{"compound": "wurtzite gallium nitride", "space_group": "P63mc, #186", "system": "Be_Ga-H_i, charge state 0", "method": "DFT-r2SCAN", "Bader charge of N (mean over 3 atoms 1.9 Å from the defect's centre, the lower in value of 2 sorts there) [e]": -1.79, "Bader charge of N (one atom 1.9 Å from the defect's centre, the higher in value of 2 sorts there) [e]": -1.47, "Bader charge of Ga (mean over 3 atoms 3.0 Å from the defect's centre) [e]": 1.62, "Bader charge of Ga (mean over 3 atoms 3.1 Å from the defect's centre) [e]": 1.61, "Bader charge of Ga (mean over 3 atoms 3.4 Å from the defect's centre) [e]": 1.60, "Bader charge of N (one atom 3.5 Å from the defect's centre) [e]": -1.64}
{"compound": "Si3N4(0001) (β phase, OH: 6.0 nm⁻², NH: 6.0 nm⁻²)", "system": "surface N atom (bonded to 2 H and 2 Si; donating 2 H bonds to O; 1.3 Å below the adsorbate-free surface's top heavy atom) beside intact adsorbed WF6, adsorbate coverage of 0.67 per nm²", "method": "r2SCAN on r2SCAN+rVV10 geometries", "remark": "the surface is metastable, as it has a lower form; a bond of the surface opens", "Bader charge of N (ground state) [e]": -1.80, "Bader charge of N (with the core hole, counting its charge) [e]": -1.54}
{"compound": "wurtzite AlN", "space_group": "P63mc", "system": "Hf on Al's site next to interstitial N, charge 0", "method": "DFT-r2SCAN", "Bader charge of N (one atom 2.8 Å from the defect's centre) [e]": -2.23, "Bader charge of Al (one atom 2.9 Å from the defect's centre) [e]": 2.40, "Bader charge of Al (one atom 3.0 Å from the defect's centre) [e]": 2.39, "Bader charge of N (mean over 2 atoms 3.1 Å from the defect's centre) [e]": -2.38, "Bader charge of N (one atom 3.5 Å from the defect's centre) [e]": -2.39, "Bader charge of Al (one atom 3.6 Å from the defect's centre) [e]": 2.40}
{"compound": "aminated m-HfO2(001) with 3.8 bridging NH2/nm² and 3.8 bridging OH/nm²", "system": "surface N atom (bonded to 2 H and Hf, and to Hf of the adsorbate; donating an H bond to O; 0.6 Å above the adsorbate-free surface's top heavy atom) beside reacted Hf(NMe2)4 (turned into C8H25HfN4 (with H from the slab, on N and O)), adsorbate coverage of 0.95 per nm²", "method": "r2SCAN on r2SCAN+rVV10 geometries", "remark": "the surface is metastable, as it has a lower form; other products may be lower", "Bader charge of N (ground state) [e]": -1.45, "Bader charge of N (with the core hole, counting its charge) [e]": -1.32}